First-principles data

| Formula | Space group | Functional | Remark | Formation energy from the elements [eV per atom] | lab value |
|---|---|---|---|---|---|
| SnHfO4 | Pmmm | MACE-MPA-0+D3(BJ) (machine-learned potential) | - | -2.83 | - |
| TiSc2B6 | P6/mmm | r²SCAN | - | -0.97 | - |
| Ti5ZrO6 | P-62m | HSE | - | -2.68 | - |
| Pt8IrMo | P4/m | GGA-PBEsol | - | -0.15 | - |
| InCu5Sb | P4/mmm | PET-OMat-S (machine-learned potential) | - | 0.10 | - |
| Al2MoTi3 | P-3m1 | LDA | - | -0.39 | - |
| ordered Cd0.5Zn0.5Te | I-42d | GGA-PBEsol | - | -0.39 | - |
| Fr2CsRbPt2H4 | Amm2 | PBEsol+SOC | doubtful: it includes the strain energy of another functional's geometry | -0.23 | - |
| In2CaTe4 | Cccm | LDA | - | -0.67 | - |
| Zn2LaSrSb2 | P-3m1 | PET-MAD-S 1.6 (machine-learned potential) | - | -0.83 | - |
| CuMgSe2 | Cm | LAK | doubtful: it includes the strain energy of another functional's geometry | -0.73 | - |
| Au3K3P2 | R-3m | MACE-MPA-0 (machine-learned potential) | doubtful: it relaxed to a cell whose proportions differ from the given one's by over 8% | -0.49 | - |
| TiNa2O3 | Imm2 | r²SCAN | - | -2.68 | TiNa2O3 (phase not stated): formation enthalpy -1591.2 kJ/mol (298 K) |
| SbTaO4 | Cmc21 | r²SCAN+D3(BJ)-ATM | doubtful: it includes the strain energy of another functional's geometry | -2.38 | - |
| Ti4TaCu3 | P4/mmm | BLYP | doubtful: it includes the strain energy of another functional's geometry | -0.03 | - |
| Zn2Si | Fm-3m | vdW-DF3-opt1 | - | 0.14 | - |
| Ni2LiSb | Fm-3m | r²SCAN | - | -0.28 | - |
| Ag2Cu6Ge | Imm2 | GGA-PBEsol | - | 0.06 | - |
| ordered GaP0.4As0.6 | Imm2 | PET-OMat-S+D3(BJ) (machine-learned potential) | - | -0.33 | - |
| BeIn2SiN4 | I-42m | PET-OMAD-S (machine-learned potential) | - | -0.53 | - |
| GaCu4Fe3 | P4/mmm | GGA-PBEsol | - | 0.07 | - |
| GaInPAs | P3m1 | PET-OMAD-S (machine-learned potential) | - | -0.26 | - |
| NbHfSc2Ge2 | P-4m2 | LAK | - | -0.64 | - |
| MnRuCoAl | F-43m | RPA@PBEsol | doubtful: it includes the strain energy of another functional's geometry | -0.30 | - |